gaseous GaCl2(OMe) (name: dichloro(methoxo)gallium) was studied in PBE0-D3(BJ)//ωB97X-D3(BJ) (remark: not checked against measurements), where its vertical ionization energy equals 10.59 eV, its adiabatic ionization energy equals 9.87 eV, its E(neutral) − E(anion) with both at the neutral equilibrium geometry equals 0.21 eV, its EA_ad equals 1.55 eV and its anion vertical detachment energy equals 3.07 eV.
In on Si's site next to interstitial Fe in diamond cubic Si (Fd-3m) (charge +1, spin 2, about Cs symmetry, nucleus: Si with 4 Si at 2.35 to 2.40 Å and 1 Fe at 2.74 Å, 2.74 Å from the atom with the most spin, mean of 2 alike) was studied in HSE06 (remark: the isotropic part lacks core polarization), where its isotropic ²⁹Si hyperfine parameter A_iso equals -4.75 MHz and its axial component b of the ²⁹Si hyperfine tensor (A∥ = a + 2b) equals -0.81 MHz.
Within B2GP-PLYP-D3(BJ)//ωB97X-D3(BJ), gaseous Mo(dmae) (name: (2-dimethylaminoethoxo)molybdenum) (remark: not checked against measurements; spin-contaminated) is found to have an E(neutral) − E(anion) with both at the neutral equilibrium geometry of 0.12 eV.
A Zn atom (bonded to 4 O at 1.88 to 2.07 Å) in amorphous phase of In-Ga-Zn-O with 3:1:1 cation stoichiometry (defect-free, melt-quenched sample 2) was studied in HSE06 on r2SCAN geometries (remark: such values missed their lab check; a learned potential made the glass), where its zinc-67 quadrupolar coupling C_Q equals 23.6 MHz.
C on N's site next to P on Si's site in beta-Si3N4 (P63/m) (charge -1, spin 1/2, on the N site with 3 Si at a mean 1.74 Å, about Cs symmetry, nucleus: N with 1 P at 1.73 Å and 2 Si at 1.73 to 1.75 Å, 1.73 Å from the atom with the most spin) was studied in PBEsol on HSE06 geometries (remark: this charge is never the stable one), where its a_iso(¹⁴N) equals 10.6 MHz, its ¹⁴N dipolar HFCC A_dip (A∥ = A_iso + 2A_dip) equals 0.68 MHz, its ¹⁴N nuclear quadrupole coupling constant equals -2.64 MHz and its spin density integrated over the atom's Voronoi cell equals 0.021 electrons.
the aqueous cleavage of the Si-O bond of Si(OH)3-OSi(OH)3 (a cluster model of SiO2) by OH⁻ (6 further explicit waters, etchant at 1 mol/L, associative path) was studied in r2SCAN-D4/SMD//B3LYP-D4 (remark: this method missed its lab check; the change with temperature is unreliable), where its lg(k/s⁻¹) per bond from Eyring theory at 80 °C and c(etchant) = 1 mol/L equals 3.4.
Within a mean-field microkinetic model on rev-vdW-DF2 (worse than guessing on published processes), the Rh(Me-amd)(CO)2/purge/CH3CH2I/purge/H2/purge sequence for thermal ALD of Rh on Rh(111) (doses: 10 Pa for 2 s then 100 Pa for 10 s then 100 Pa for 10 s, with 5 s purges, Me-amd: N,N'-dimethylacetamidinate) (remark: this model missed its lab check; the model has no sink for the precursor's carbon, so any that stays limits growth; by-products leave only because the model's crowding weakens their binding; unlimited, CVD-like growth from an endless supply of gas, with solid C favoured) is found to have a net Rh gain per ALD cycle at a substrate temperature of 400 °C of 28 atoms/nm².
Within r2SCAN, an O atom (bonded to 1 In and 4 Zn; 3.39 Å from the defect) at interstitial H (charge +1; as a hydroxyl; nearest metals Zn at 2.5 Å, Zn at 2.5 Å, Zn at 2.5 Å, Zn at 2.6 Å and Zn at 2.7 Å) in amorphous In-Zn mixed oxide with a molar In-to-Zn ratio of 1:3 (remark: not checked against measurements; a learned potential made the glass; without the cell's charged background, about 0.2 eV higher per unit of positive charge; with the core hole its sign may differ) is found to have an O 1s BE shift (initial state only) vs. mean O BE of the defect-free film of 0.04 eV and a defect-induced initial-state shift in the O 1s binding energy of the same atom of -0.07 eV.
The reaction C5H13O3Si* + H* → C5H14O3Si at a full inhibitor layer of trimethoxy(propyl)silane (bound by Si(nPr)(OMe)3 + H* → SiC5H13O2* + CH4O; 1.6 per nm²) on amorphous Ta2O5 film surface with an areal OH density of 4.7/nm² (A = 1.27 nm² per cell) was studied in transition-state theory on optB88-vdW//r2SCAN+rVV10 (remark: r2SCAN+rVV10 missed its lab check on layers' densities and losses; one patch of a glass that a learned potential made; other bonds change too; the slab has a lower form), where its Ea for desorption of the gaseous product (Arrhenius, 250 °C) equals 1.92 eV and its 250 °C desorption rate constant of the gaseous product, as log10(k/s⁻¹) equals 2.7.
gaseous Ru(NH2) (name: amidoruthenium) was studied in PBE0-D3(BJ)//ωB97X-D3(BJ) (remark: not checked against measurements; a ground state's spin is unsure), where its EA_ad equals 0.71 eV and its anion vertical detachment energy equals 0.74 eV.
tungsten adatom on a free-standing trigonal-prismatic (2H) MoSe2 monolayer was studied in r2SCAN+rVV10, where its favored charge state with the Fermi energy at the gap centre equals 0.00 e.
diffusion of the pair of substitutional Fe and a vacancy on Ti sites in bulk rock-salt TiN was studied in RPBE (remark: not checked against measurements), where its E_mig equals 2.78 eV.
Within PBEsol ΔSCF on r2SCAN+rVV10 geometries, an N atom (bonded to 2 C and Sn, and to Al of the surface; N-C 1.47 Å, N-Sn 2.45 Å, N-surface Al 1.98 Å; one of 2 alike) of intact adsorbed Sn(NMe2)4 on NiAl(110) (clean surface) (adsorption density 1.08 nm⁻²) (remark: its lab check passed, but had no case like this; partly dissociated, with a bond stretched by over 18%) is found to have an EB(N 1s) (EF = 0, calibrated to one experimental line) of 398.07 eV.
the 180° domain wall on (010) in polar orthorhombic (Pca21) Hf0.964Y0.018Nb0.018O2 (with the tetragonal pattern reversed and the polar layers in register, which is locally Pbca, one random arrangement of 168 sites) was studied in r2SCAN on r2SCAN+rVV10 geometries (remark: not checked against measurements; its three steps pass no Y), where its mean barrier for the wall to move one step, held flat (with oxygen crossing the cation plane) equals 283 mJ/m².
the reaction SnCl(OH)(g) + e⁻ → SnCl⁻(g) + OH(g) was studied in CCSD(T)//ωB97X-D3(BJ) (remark: not checked against measurements), where its thermochemical threshold Eth(0 K) equals 2.68 eV.
Within PBE0-D3(BJ)/SMD//B3LYP-D4 with 12 explicit outer waters, the reaction [Zn(NO3)(H2O)5]⁺ + NO3⁻ ⇌ [Zn(NO3)2(H2O)4] + H2O in water (ligand, in any protonation state: nitrate) (remark: the same calculation in ωB97M-V/SMD missed its lab check; the method's mean absolute error on like measurements is 2.2 log units) is found to have a log10 of the stability constant at 25 °C of 2.0.
An O atom (bonded to 1 In, 1 Ga and 1 Zn; 3.74 Å from the defect) at interstitial H (charge -1; as a hydroxyl; nearest metals Zn at 2.4 Å, Zn at 2.4 Å, Zn at 2.5 Å, Zn at 2.5 Å and Ga at 2.6 Å) in low-density amorphous InGaZnO4 (4.75 g/cm³) was studied in r2SCAN (remark: such values missed their lab check; a learned potential made the glass; it may ionize in a larger cell; metals trap two of the electrons, and in HSE06 such forms are almost never as stable as charge +1), where its ¹⁷O NMR quadrupolar coupling parameter C_Q equals 5.27 MHz and its asymmetry ηQ of the quadrupole coupling tensor equals 0.62.
(In, F) co-doped anatase TiO2 (2 In_Ti + 2 F_O in 8 f.u.) (lowest-energy configuration found, relaxed to zero stress, space group P-421m, parent anatase axes with a ≤ b) was studied in PBEsol on r2SCAN+rVV10 geometries (remark: not checked against measurements), where its average a-axis dynamical effective charge of titanium equals 6.31 e, its mean Born effective charge Z*bb of Ti equals 6.31 e, its average Born effective charge of Ti along the c axis equals 5.58 e, its average a-axis dynamical effective charge of indium equals 3.18 e, its mean Born effective charge Z*bb of In equals 3.18 e and its average Born effective charge of In along the c axis equals 4.12 e.
Within transition-state theory on rev-vdW-DF2//r2SCAN+rVV10 (no better than guessing on published processes), the initial uptake of bis(ethylcyclopentadienyl)ruthenium after the inhibitor aniline (100 Pa; a layer with a one-molecule gap in each cell wherever it stays) on bare Ru(0001) against amorphous Si3N4 having 4.3 NH2 and 4.3 NH sites per nm² (precursor supplied at 10 Pa) (remark: this method missed its lab check on sticking probabilities; first steps on ideal surfaces, not a film's selectivity; one patch of a glass that a learned potential made; the slab has a lower form; this approach missed its lab check on selectivity; uptake on Ru(0001) may be too high; uptake on Si3N4 is rough) is found to have a log10 uptake rate on Ru(0001) minus log10 uptake rate on Si3N4 at 150 °C of 24.3, a log10 uptake rate on Ru(0001) minus log10 uptake rate on Si3N4 at 250 °C of 20.7 and a log10 uptake rate on Ru(0001) minus log10 uptake rate on Si3N4 at 350 °C of 18.2.
Within ωB97M-V//ωB97X-D3(BJ), dissociative electron ionisation of an isolated WS molecule (products: W, S⁺, 2 e⁻) (remark: not checked against measurements; includes a large, rough spin-orbit shift; a ground state's spin is unsure) is found to have a thermochemical threshold Eth(0 K) of 15.48 eV.
Within harmonic transition-state theory on RPBE//rev-vdW-DF2, the PO(a) → O(a) + P(a) dissociation step on the Si-terminated Mo3Si(110) facet (remark: the saddle has no imaginary mode on a rigid slab) is found to have a decadic logarithm of the forward rate coefficient in s⁻¹ at 200 °C of 11.1, a decadic logarithm of the forward rate coefficient in s⁻¹ at 300 °C of 11.4, a decadic logarithm of the forward rate coefficient in s⁻¹ at 400 °C of 11.6 and a log10 kb (s⁻¹ per site, unit coverages) at 300 °C of 4.9.
S impurity at the bcc-Mo Σ13(510)[001] STGB (most favorable interstitial site, 1 solute per 0.76 nm² of boundary) was studied in r2SCAN (remark: this method missed its lab check), where its solute segregation energy, referenced to a substitutional site in bulk Mo (negative values favour segregation) equals -2.97 eV.
Within ωB97M-V//ωB97X-D3(BJ), the gas-phase dissociation SeMeCl⁻ → SeCl + CH3⁻ (remark: not checked against measurements) is found to have a 0 K dissociation energy of 3.96 eV.
Within PBEsol on r2SCAN+rVV10 geometries, a freestanding ZrO2 membrane with (101) faces and 5 cation layers, derived from the tetragonal P42/nmc polymorph (orientation given for a 3.6 × 3.6 × 5.2 Å bulk cell, uncapped film at its equilibrium in-plane lattice constants, areas referred to the as-cut film) (remark: not checked against measurements) is found to have a surface energy (mean of both faces) of 1.02 J/m², a relative energy with the bulk monoclinic (P21/c) phase set to zero of 369.7 meV per cation, a relative energy of the parent bulk polymorph, referenced to bulk monoclinic P21/c of 78.7 meV per cation and an unsigned vacuum potential jump ΔV_vac between opposite faces of 0.00 eV.
gaseous Nb(SiH3)Cl4 (name: tetrachloro(silyl)niobium) was studied in ωB97X-D3(BJ), where its Nb–Si interatomic distance equals 2.593 Å, its shortest center-to-ligand Nb-Cl distance equals 2.249 Å, its longest Nb–Cl distance from the central atom to a ligand equals 2.294 Å, its smallest ∠(Cl–Nb–Cl) equals 95 deg, its maximum bond angle θ(Cl-Nb-Cl) equals 153 deg and its smallest ∠(Cl–Nb–Si) equals 77 deg.
AlH2(N(CH3)2) adsorbed on Al-terminated θ-CuAl2(001) was studied in rev-vdW-DF2 (remark: some starts fell apart, so it may be short-lived), where its nearest-neighbor distance from adsorbate Al to surface Al equals 2.61 Å, its nearest surface Al distance from adsorbate N equals 2.02 Å, its nearest surface Al distance from adsorbate H equals 1.77 Å, its adsorbate Al–N bond length equals 1.95 Å, its longest carbon-nitrogen bond length in the adsorbate equals 1.49 Å and its longest aluminum-hydrogen bond length in the adsorbate equals 1.74 Å.
detachment of CH2C(CH)CH2 from the Ru adatom of Ru(CH2C(CH)CH2)* on Ru(0001), with CH2C(CH)CH2 remaining on the surface was studied in r2SCAN+rVV10//rev-vdW-DF2 (remark: the same calculation in rev-vdW-DF2 missed its lab check), where its barrier height from the adsorbed reactant to the transition state equals 0.79 eV.
La(iPrCp)3 adsorbed on bare Cu(111) (associative (non-dissociative) adsorption at 0.67 nm⁻²) was studied in vdW-DF2 (remark: the same calculation in r2SCAN+rVV10 missed its lab check), where its adsorbate binding energy Eb (more negative = stronger binding) equals -1.05 eV.
The reaction HfCl3* → HfCl2* + Cl* (further dissociation; following HfCl4 → HfCl3* + Cl*; the grafted Hf is bonded to two Ge of the surface) on bare p(2×2) reconstruction of Ge(100), dimers buckled (A = 1.28 nm² per surface cell) was studied in transition-state theory on rev-vdW-DF2//r2SCAN+rVV10 (remark: not checked against measurements), where its log k (base 10, s⁻¹), 100 °C equals -7.3, its log k (base 10, s⁻¹), 200 °C equals -3.0, its log k (base 10, s⁻¹), 300 °C equals -0.2 and its log k (base 10, s⁻¹), 400 °C equals 1.8.
A metal with a share of the trapped electrons at interstitial H (charge -1; with two electrons trapped on metals) in amorphous In-Ga-Zn oxide (In:Ga:Zn = 10:1:1) was studied in HSE06 on r2SCAN geometries (remark: such values missed their lab check, which had only other elements; a learned potential made the glass; most sites may ionize in a larger cell; some sites aren't minima in HSE06; most sites include a lasting rearrangement of the glass; most sites are probably less stable than at charge +1), where its absolute value of C_Q(¹¹⁵In), averaged over 23 In-occupied sites equals 241 MHz, its minimum magnitude of the ¹¹⁵In quadrupolar coupling constant C_Q over 23 In sites equals 112 MHz, its max abs(C_Q) for ¹¹⁵In over 23 sites where that atom is In equals 406 MHz, its 1σ variation over 23 In sites in the unsigned ¹¹⁵In NMR quadrupolar coupling C_Q equals 85 MHz, its average absolute ¹¹⁵In quadrupole coupling constant C_Q for the 7 sites where In is bonded to 3 O equals 272 MHz and its average absolute ¹¹⁵In quadrupole coupling constant C_Q for the 14 sites where In is bonded to 4 O equals 233 MHz.
Within r2SCAN, an In atom (bonded to 5 O; 3.90 Å from the defect) at an O vacancy holding one H (charge +1; as H on metal; the missing O was bonded to 4 In; nearest metals In at 2.1 Å, In at 2.2 Å, In at 2.6 Å, In at 3.0 Å and In at 3.5 Å) in amorphous In-Zn oxide (In:Zn = 2:1) (remark: not checked against measurements; a learned potential made the glass; without the cell's charged background, about 0.2 eV higher per unit of positive charge; with the core hole its sign may differ) is found to have an In 1s BE shift (initial state only) vs. mean In BE of the defect-free film of 0.17 eV and a defect-induced initial-state shift in the In 1s binding energy of the same atom of -0.12 eV.
Within PBEsol, calcium- and tin-codoped wurtzite AlN, with 8.33% and 8.33% of cation sites occupied, respectively (fully relaxed, single Al40Ca4Sn4N48 SQS) is found to have a piezoelectrically stiffened longitudinal sound velocity along the c axis of 9.31 km s⁻¹.